First-principles data

Calculations on rhombohedral Ba<sub>3</sub>As<sub>2</sub>O<sub>8</sub> in R-3m with r²SCAN+D3(BJ) yield an energy of formation of -2.57 eV/atom. Experimentally, Ba3As2O8 (R-3m) has a formation enthalpy of -3421.7 kJ/mol (298.15 K).

Calculations on triclinic CsMgBeCl<sub>5</sub> in P1 with PET-MAD-S 1.6 (machine-learned potential) yield an energy of formation of -2.01 eV/atom.

With PET-OMat-S (machine-learned potential), we obtain for rhombohedral Sr<sub>2</sub>CuZn in R3m (remark: doubtful: it includes the strain energy of another functional's geometry) an energy of formation of -0.16 eV/atom.

With MS2, we obtain for Pb2Sn2S3Se in R-3m (remark: doubtful: it includes the strain energy of another functional's geometry) an energy of formation of -0.46 eV/atom.

Calculations on A15 Nb<sub>3</sub>Sb with PET-OMAD-S (machine-learned potential) yield an energy of formation of -0.33 eV/atom.

Calculations on orthorhombic WMo<sub>2</sub>VC<sub>4</sub> in Pmm2 with r2SCAN yield an energy of formation of -0.21 eV/atom.

With r²SCAN+SOC, we obtain for trigonal Li<sub>3</sub>Ag<sub>2</sub>AuAt<sub>6</sub> in P31m (remark: doubtful: it includes the strain energy of another functional's geometry) an energy of formation of -0.50 eV/atom.

Calculations on monoclinic Sr<sub>2</sub>P<sub>2</sub>O<sub>7</sub> in C2/m with LDA (remark: doubtful: it includes the strain energy of another functional's geometry) yield an energy of formation of -3.09 eV/atom.

With vdW-DF-cx, we obtain for orthorhombic Zr<sub>2</sub>PtPd in Cmmm (remark: doubtful: it includes the strain energy of another functional's geometry) an energy of formation of -0.79 eV/atom.

With PBEsol, we obtain for tetragonal HfTiMnRu in P4mm an energy of formation of -0.47 eV/atom.

With optB88-vdW, we obtain for cubic TiVMoPt in F-43m an energy of formation of -0.45 eV/atom.

Calculations on triclinic Cu<sub>2</sub>GaAlS<sub>3</sub>Se in P1 with PBEsol yield an energy of formation of -0.68 eV/atom.